First-principles data

Within transition-state theory on optB88-vdW//r2SCAN+rVV10, the reaction Mo(CO)6 → Mo(CO)5* + CO* at a full inhibitor layer of butyltrihydroxysilane (bound by Si(nBu)(OH)3 → SiC4H11O3* + ½ H2; 5.6 per nm²), less one molecule per cell, on bare TiN(100) (1.78 nm² cell, gas at 10 Pa) (remark: not checked against measurements; a surface atom is drawn up, over an unknown barrier; from a constrained structure, not a true saddle; its electronic state is in doubt; with estimated vibrations) is found to have a common logarithm of the forward reaction rate coefficient (per second, from the adsorbed state) at 250 °C of -50.5.